DFT results

At the r²SCAN+rVV10 level, Ir₂Si(010) on a cubic GeTe(110) substrate (remark: this method failed a lab check: work of separation) shows a work of separation of 1.95 J/m². According to r²SCAN+rVV10, PtTe₂(0001) on an AlGaN₂(010) [wurtzite (10-10)] substrate (remark: this method failed a lab check: work of separation) has a work of separation of 0.574 J/m².